An H atom (neighbours In at 1.79 Å (which has 5 O); nearest O at 2.74 and 2.76 Å) at an O vacancy holding two H (charge 0; as two H on metals; the missing O was bonded to 2 In, 1 Ga and 1 Zn; nearest metals Ga at 1.8 Å, In at 2.2 Å, In at 2.3 Å, Zn at 2.3 Å and In at 3.6 Å) in amorphous InGaZnO4 (cooled at 270 K/ps) was studied in r²SCAN (remark: such values missed their lab check, which had only other elements; a learned potential made the glass), where its ²H NMR quadrupolar coupling parameter C_Q equals 0.053 MHz and its quadrupole asymmetry parameter η equals 0.10.